Relaxed structures from a DFT study of Ge on In's site at the P core of the 30° Shockley partial in InP (F-43m)

They can include metastable forms and reference structures, such as a clean host or a free molecule. Learned potentials proposed many of the starting structures, and made any amorphous part.

The defect in the dipole's cell (GeIn287P288, charge -1), relaxed in r2SCAN:
576
Lattice="22.3452 -20.4671 0.9988 21.172 20.4671 -0.9253 0 0 16.707" pbc="T T T"
P 13.012 9.789 -0.403
In 27.569 7.253 -0.255
P 27.557 9.823 -0.256
In 15.438 10.632 -0.273
In 29.963 10.687 -0.347
P 17.894 6.377 -0.227
P 25.163 6.394 -0.194
In 20.311 7.224 -0.191
P 20.294 9.783 -0.204
In 22.707 10.637 -0.2
P 15.472 13.195 -0.245
P 22.725 13.193 -0.158
In 17.897 14.044 -0.166
In 25.133 14.06 -0.197
In 25.225 3.833 -0.135
P 17.964 16.602 -0.069
P 25.16 16.609 -0.107
In 22.941 0.42 0.023
In 20.389 17.47 -0.044
P 13.329 -0.474 0.08
In 27.996 -2.983 0.234
In 13.47 -3.02 0.257
P 30.53 -7.236 0.393
P 32.974 -3.744 0.37
Ge 11.147 -6.397 0.464
In 32.949 -6.326 0.486
P 11.104 -4.045 0.458
P 8.909 -7.195 0.605
In 6.384 -2.959 0.758
In 35.415 -2.928 0.854
P 6.52 -0.418 0.932
In 4.159 0.443 0.973
P 42.941 -0.44 1.128
In 40.555 0.426 1.185
P 35.616 -0.394 1.289
P 4.426 2.992 1.257
In 6.896 3.779 1.342
P 6.936 6.356 1.441
In 35.925 3.889 1.524
P 35.971 6.443 1.562
In 9.368 7.19 1.618
P 11.88 2.9 1.739
P 33.52 3.13 1.692
In 31.147 7.292 1.702
P 31.127 9.844 1.735
In 11.797 10.667 1.666
P 9.818 -0.633 1.752
In 14.277 3.805 1.848
P 14.244 6.371 1.765
P 28.765 6.395 1.827
In 16.665 7.222 1.85
P 16.659 9.784 1.825
In 26.324 10.638 1.839
In 28.826 3.831 1.887
P 21.529 6.378 1.903
In 23.94 7.228 1.893
P 23.917 9.785 1.883
In 19.079 10.635 1.882
P 19.105 13.194 1.923
P 26.353 13.189 1.862
In 21.523 14.052 1.938
P 31.262 -0.456 1.976
P 19.179 2.976 1.951
P 26.429 2.972 1.956
In 21.591 3.82 1.966
P 21.579 16.609 2.037
In 23.994 17.483 2.005
P 16.895 -0.42 2.139
P 24.176 -0.443 2.105
In 19.304 0.424 2.109
In 26.575 0.416 2.069
In 12.062 0.353 2.162
P 19.527 -17.48 2.306
In 21.939 -16.621 2.263
P 22.008 -14.061 2.344
In 21.993 -6.392 2.338
P 21.927 -3.838 2.256
In 17.071 -2.965 2.277
In 24.341 -2.995 2.267
In 33.504 0.661 2.334
In 17.205 -13.192 2.4
In 24.429 -13.214 2.354
P 24.447 -10.653 2.378
P 17.205 -10.636 2.424
In 19.615 -9.792 2.376
In 26.873 -9.819 2.424
P 26.857 -7.257 2.387
P 12.253 -7.161 2.425
P 19.578 -7.237 2.352
In 14.721 -6.353 2.392
P 14.665 -3.812 2.373
P 29.232 -3.844 2.355
In 31.651 -2.954 2.394
In 12.344 -9.763 2.508
In 29.279 -6.403 2.462
P 31.731 -10.694 2.566
P 34.165 -7.221 2.603
In 9.911 -2.991 2.565
In 7.581 -6.399 2.729
In 36.6 -6.399 2.831
P 7.539 -3.879 2.818
P 36.658 -3.839 2.925
In 39.106 -3.008 3.027
In 7.901 0.366 3.028
P 3.009 -0.427 3.091
In 0.614 0.432 3.164
P 39.362 -0.458 3.254
In 36.973 0.374 3.361
P 8.123 2.917 3.451
P 37.097 2.961 3.576
In 34.762 7.309 3.645
P 10.587 6.307 3.737
In 10.575 3.716 3.756
In 32.379 3.993 3.805
P 32.344 6.525 3.794
In 13.001 7.207 3.834
P 13.01 9.785 3.774
In 29.92 10.656 3.843
In 27.554 7.236 3.92
P 27.523 9.791 3.922
In 15.434 10.636 3.903
P 15.463 13.201 3.931
P 15.526 2.971 3.97
P 30.036 2.971 3.961
In 17.947 3.817 4.026
In 25.214 3.82 4.036
P 17.891 6.376 3.951
P 25.151 6.378 3.979
In 20.309 7.224 3.986
P 20.294 9.783 3.97
In 22.708 10.637 3.975
P 22.737 13.195 4.012
In 17.89 14.045 4.014
In 25.152 14.056 3.973
In 30.121 0.388 4.103
P 22.813 2.968 4.06
P 17.95 16.603 4.12
P 25.177 16.612 4.079
In 20.375 17.47 4.135
P 27.733 -0.454 4.192
P 20.563 -0.437 4.181
In 15.648 0.422 4.221
In 22.96 0.414 4.176
P 23.138 -17.474 4.346
In 25.568 -16.623 4.348
In 20.705 -2.988 4.331
In 18.318 -16.629 4.403
P 25.636 -14.061 4.445
In 20.801 -13.211 4.437
P 23.206 -7.246 4.434
In 18.343 -6.386 4.424
P 25.565 -3.853 4.374
P 18.299 -3.834 4.353
In 27.983 -2.998 4.417
P 13.226 -0.424 4.351
P 18.39 -14.064 4.476
In 28.069 -13.228 4.513
P 28.095 -10.659 4.526
P 20.814 -10.65 4.463
In 15.991 -9.784 4.509
In 23.232 -9.805 4.462
P 15.924 -7.233 4.472
In 25.629 -6.41 4.464
P 32.987 -3.732 4.544
In 13.463 -2.962 4.474
P 13.574 -10.599 4.576
In 30.523 -9.806 4.634
P 30.533 -7.229 4.571
In 11.092 -6.332 4.644
In 32.953 -6.318 4.661
P 11.06 -3.777 4.707
P 8.735 -7.264 4.809
In 6.416 -2.997 4.952
In 35.453 -2.971 5.024
P 6.668 -0.445 5.129
In 33.586 0.657 5.132
In 4.257 0.431 5.177
P 42.897 -0.437 5.299
In 40.504 0.429 5.379
P 4.438 2.987 5.437
P 35.828 -0.469 5.491
In 6.886 3.814 5.513
P 6.933 6.379 5.614
In 35.946 3.909 5.67
P 35.967 6.463 5.719
In 9.368 7.197 5.796
In 11.797 10.669 5.842
P 11.836 2.883 5.935
P 33.562 3.11 5.862
P 14.231 6.356 5.947
In 31.136 7.296 5.904
P 31.128 9.838 5.917
In 14.266 3.787 6.033
In 28.813 3.828 6.029
P 28.756 6.388 6.001
In 16.656 7.214 6.026
P 16.654 9.777 5.998
In 26.311 10.625 6.021
P 19.194 2.977 6.123
P 26.418 2.967 6.128
In 21.603 3.821 6.142
P 21.53 6.377 6.079
In 23.939 7.222 6.067
P 23.906 9.777 6.062
In 19.075 10.627 6.057
P 19.106 13.187 6.094
P 26.306 13.176 6.065
In 21.524 14.047 6.109
P 31.464 -0.383 6.18
P 21.573 16.604 6.207
In 23.985 17.48 6.183
P 24.148 -0.451 6.285
P 16.978 -0.435 6.259
In 19.367 0.426 6.256
In 26.536 0.412 6.264
In 21.93 -16.619 6.44
P 21.921 -3.841 6.431
In 17.102 -2.982 6.441
In 24.335 -3.001 6.444
P 19.514 -17.477 6.484
P 22.002 -14.058 6.522
In 24.423 -13.208 6.531
In 19.606 -9.789 6.549
P 19.56 -7.234 6.517
In 21.978 -6.396 6.51
P 14.715 -3.857 6.514
P 29.257 -3.82 6.53
In 12.095 0.389 6.543
In 17.203 -13.183 6.57
P 17.193 -10.628 6.594
P 24.446 -10.647 6.556
In 26.874 -9.811 6.607
P 26.863 -7.246 6.567
In 14.752 -6.403 6.59
In 29.288 -6.385 6.639
In 31.679 -2.909 6.57
P 31.731 -10.69 6.742
In 12.371 -9.821 6.693
P 12.357 -7.278 6.658
P 34.164 -7.22 6.779
In 7.531 -6.439 6.924
In 9.928 -3.097 6.933
In 36.599 -6.404 7.02
P 7.528 -3.903 7.033
P 36.644 -3.844 7.13
In 39.083 -2.99 7.211
P 2.993 -0.428 7.235
In 0.604 0.435 7.306
In 7.665 0.43 7.337
P 39.296 -0.434 7.46
In 36.908 0.467 7.605
P 8.09 2.956 7.628
P 9.938 -0.634 7.775
P 37.088 3.028 7.762
In 34.761 7.271 7.833
P 10.578 6.313 7.917
In 10.566 3.727 7.964
In 32.36 3.898 7.954
P 32.351 6.452 7.961
In 12.997 7.21 8.014
P 13.009 9.786 7.951
In 29.908 10.645 8.017
P 15.56 2.975 8.14
P 29.995 2.996 8.128
P 17.898 6.388 8.126
In 27.55 7.218 8.098
P 20.289 9.784 8.149
P 27.516 9.773 8.099
In 15.437 10.629 8.081
P 15.472 13.192 8.108
In 30.17 0.447 8.21
P 22.818 2.967 8.24
In 17.97 3.834 8.196
In 25.221 3.818 8.216
P 25.146 6.373 8.157
In 20.315 7.228 8.162
In 22.701 10.632 8.155
P 22.709 13.187 8.199
In 17.898 14.042 8.186
In 25.114 14.045 8.168
P 27.777 -0.44 8.341
P 17.956 16.6 8.282
P 25.14 16.595 8.262
In 20.379 17.468 8.309
P 20.561 -0.434 8.369
In 15.862 0.439 8.363
In 22.957 0.413 8.365
P 23.136 -17.474 8.519
In 25.565 -16.621 8.527
P 18.309 -3.838 8.535
P 25.57 -3.845 8.549
In 20.71 -2.985 8.511
P 13.529 -0.486 8.461
In 18.325 -16.611 8.586
P 25.634 -14.06 8.618
In 20.797 -13.202 8.614
P 20.807 -10.641 8.639
In 23.227 -9.799 8.639
P 23.197 -7.24 8.609
In 18.361 -6.391 8.615
In 25.624 -6.404 8.64
In 13.552 -3.035 8.627
In 27.991 -2.986 8.587
P 18.384 -14.048 8.654
In 28.069 -13.236 8.702
P 28.094 -10.666 8.707
In 15.986 -9.798 8.695
P 15.955 -7.246 8.679
P 30.529 -7.232 8.748
P 32.974 -3.741 8.723
P 13.579 -10.644 8.78
In 30.52 -9.808 8.812
In 11.183 -6.563 8.825
In 32.949 -6.324 8.839
P 11.235 -4.057 8.849
P 8.746 -7.284 8.984
In 6.362 -2.989 9.139
In 35.415 -2.925 9.205
P 6.428 -0.443 9.362
In 4.086 0.452 9.391
P 42.923 -0.44 9.46
In 40.541 0.43 9.525
P 35.616 -0.39 9.636
P 4.412 2.995 9.626
In 6.879 3.792 9.726
P 6.929 6.362 9.805
In 35.92 3.901 9.881
P 35.957 6.458 9.926
P 9.997 -0.655 10.028
P 33.518 3.13 10.045
In 9.364 7.194 9.983
In 11.796 10.668 10.021
P 11.901 2.909 10.087
P 14.249 6.379 10.12
In 31.141 7.278 10.055
P 31.132 9.821 10.082
In 14.306 3.817 10.202
In 28.823 3.819 10.242
P 28.76 6.379 10.181
In 16.671 7.228 10.206
In 23.941 7.227 10.246
P 16.659 9.787 10.18
P 23.911 9.783 10.239
In 19.079 10.634 10.238
In 26.316 10.634 10.193
P 26.322 13.186 10.238
P 31.26 -0.454 10.332
P 19.198 2.981 10.301
P 26.425 2.965 10.311
In 21.605 3.826 10.318
P 21.533 6.381 10.256
P 19.101 13.192 10.28
In 21.519 14.046 10.302
In 26.572 0.41 10.425
P 21.557 16.601 10.393
In 23.967 17.472 10.37
P 17.007 -0.431 10.482
P 24.172 -0.445 10.463
In 12.273 0.389 10.485
In 19.387 0.431 10.461
In 21.932 -16.616 10.616
P 21.924 -3.838 10.613
In 17.122 -2.981 10.626
In 24.339 -2.997 10.622
P 19.52 -17.476 10.657
P 22.002 -14.056 10.694
In 24.423 -13.211 10.708
P 24.442 -10.65 10.73
In 19.602 -9.789 10.732
P 26.852 -7.256 10.741
P 19.561 -7.233 10.716
In 21.98 -6.393 10.695
P 14.743 -3.866 10.719
P 29.228 -3.842 10.71
In 31.649 -2.954 10.748
In 33.504 0.661 10.688
In 17.194 -13.186 10.757
P 17.189 -10.63 10.785
In 26.869 -9.819 10.786
In 14.759 -6.412 10.783
In 29.275 -6.402 10.816
P 31.729 -10.692 10.92
In 12.382 -9.853 10.902
P 12.38 -7.32 10.941
In 9.995 -3.112 10.863
P 34.164 -7.22 10.955
In 7.546 -6.41 11.079
In 36.6 -6.399 11.183
P 7.575 -3.87 11.177
P 36.654 -3.838 11.277
In 39.101 -3.007 11.379
In 7.874 0.338 11.387
P 2.909 -0.438 11.455
In 0.542 0.44 11.516
P 39.358 -0.456 11.602
In 36.97 0.376 11.711
P 8.16 2.888 11.791
P 37.093 2.963 11.928
In 34.764 7.299 12.038
In 10.613 3.706 12.134
P 10.591 6.3 12.086
P 13.01 9.786 12.128
In 32.378 3.987 12.161
P 32.343 6.518 12.15
In 13.002 7.209 12.191
In 29.917 10.649 12.174
P 15.555 2.978 12.319
P 30.034 2.969 12.319
P 17.902 6.386 12.305
P 25.151 6.378 12.333
In 20.318 7.23 12.341
In 27.554 7.232 12.27
P 20.298 9.787 12.327
P 27.522 9.786 12.272
In 15.434 10.637 12.258
In 22.712 10.64 12.333
P 15.459 13.202 12.285
P 22.815 2.97 12.418
In 17.967 3.829 12.375
In 25.215 3.82 12.391
P 22.739 13.195 12.38
In 17.886 14.044 12.37
In 25.154 14.058 12.351
P 25.18 16.608 12.426
In 15.762 0.43 12.533
In 22.97 0.417 12.543
In 30.119 0.387 12.46
P 17.942 16.602 12.474
In 20.364 17.469 12.493
P 27.73 -0.453 12.551
P 13.39 -0.446 12.619
P 20.576 -0.434 12.564
P 23.123 -17.471 12.701
In 25.555 -16.615 12.717
P 25.562 -3.85 12.731
P 18.312 -3.836 12.728
In 20.715 -2.986 12.696
In 18.314 -16.626 12.756
P 18.386 -14.061 12.829
P 25.629 -14.055 12.799
In 20.797 -13.208 12.79
P 20.81 -10.647 12.816
In 23.228 -9.802 12.816
P 23.203 -7.244 12.788
In 18.349 -6.387 12.81
In 25.626 -6.408 12.819
In 13.507 -2.993 12.773
In 27.981 -2.997 12.773
In 28.069 -13.241 12.889
P 28.095 -10.669 12.885
In 15.991 -9.788 12.887
P 15.931 -7.238 12.896
P 30.531 -7.23 12.923
P 32.987 -3.732 12.898
P 13.579 -10.612 13.009
In 30.521 -9.808 12.99
In 11.138 -6.431 13.006
In 32.952 -6.318 13.014
P 11.151 -3.911 12.975
P 8.746 -7.275 13.145
In 6.406 -2.946 13.288
In 35.453 -2.971 13.378
P 6.557 -0.412 13.469
In 4.186 0.429 13.508
In 33.588 0.654 13.487
P 42.868 -0.438 13.665
In 40.483 0.428 13.737
P 35.832 -0.47 13.844
P 4.434 2.982 13.788
In 6.914 3.736 13.886
In 35.95 3.898 14.033
P 6.943 6.325 13.97
P 35.978 6.449 14.097
In 9.368 7.182 14.15
P 9.818 -0.636 14.223
P 33.562 3.107 14.218
In 11.794 10.666 14.196
P 11.888 2.895 14.277
P 14.247 6.37 14.297
In 31.139 7.292 14.256
P 31.124 9.839 14.259
In 14.286 3.802 14.381
In 28.813 3.833 14.386
P 21.536 6.381 14.435
P 28.757 6.395 14.355
In 16.666 7.223 14.38
In 23.946 7.23 14.423
P 16.659 9.785 14.353
P 23.921 9.787 14.418
In 19.079 10.632 14.412
In 26.328 10.64 14.371
P 26.363 13.191 14.431
P 31.465 -0.384 14.535
P 19.193 2.979 14.482
P 26.418 2.972 14.485
In 21.602 3.825 14.499
P 19.105 13.19 14.451
In 21.521 14.049 14.468
In 23.986 17.482 14.526
P 16.959 -0.427 14.644
In 19.352 0.428 14.632
In 26.536 0.416 14.625
P 21.574 16.605 14.559
P 24.147 -0.446 14.655
In 12.065 0.34 14.682
P 19.507 -17.478 14.836
In 21.921 -16.617 14.796
P 21.922 -3.838 14.799
In 17.096 -2.974 14.802
In 24.336 -2.997 14.805
P 22.001 -14.056 14.873
In 17.21 -13.188 14.932
In 24.421 -13.206 14.887
P 24.447 -10.645 14.907
In 19.614 -9.79 14.911
P 19.576 -7.235 14.89
P 26.865 -7.246 14.918
In 21.99 -6.392 14.872
P 14.698 -3.833 14.88
P 29.257 -3.82 14.884
In 31.68 -2.91 14.925
P 17.204 -10.633 14.962
In 26.875 -9.811 14.961
In 14.729 -6.369 14.993
In 29.29 -6.385 14.992
P 31.73 -10.701 15.094
In 12.351 -9.795 15.111
P 34.161 -7.223 15.132
In 9.937 -3.001 15.067
P 12.271 -7.209 15.216
In 7.587 -6.387 15.246
In 36.595 -6.404 15.374
P 7.553 -3.867 15.356
P 36.644 -3.845 15.485
In 39.083 -2.993 15.569
P 2.962 -0.428 15.585
In 7.971 0.314 15.65
In 0.586 0.438 15.666
P 39.301 -0.439 15.828
In 36.912 0.455 15.966
P 8.148 2.893 15.996
P 37.095 3.013 16.119
In 34.763 7.274 16.198
In 10.591 3.719 16.302
In 32.364 3.903 16.309
P 10.591 6.311 16.265
P 32.353 6.459 16.317
In 13.002 7.212 16.363
P 15.536 2.958 16.497
P 29.998 3.001 16.483
In 30.174 0.451 16.564
P 22.82 2.976 16.598
In 17.947 3.818 16.551
P 20.539 -0.428 16.746
P 27.782 -0.437 16.696
In 15.707 0.402 16.708
P 23.135 -17.471 16.869
In 18.329 -16.619 16.943
In 25.568 -16.62 16.873
P 18.29 -3.826 16.905
P 25.576 -3.843 16.904
In 20.698 -2.98 16.873
P 18.395 -14.057 17.01
P 25.636 -14.059 16.969
In 20.805 -13.207 16.971
In 28.077 -13.249 17.043
P 20.82 -10.646 16.994
In 23.236 -9.8 16.994
P 15.957 -7.235 17.046
P 23.212 -7.242 16.964
In 18.368 -6.378 16.975
In 25.634 -6.401 16.993
P 28.097 -10.675 17.054
In 15.997 -9.79 17.056
P 13.587 -10.632 17.158
In 30.522 -9.813 17.162
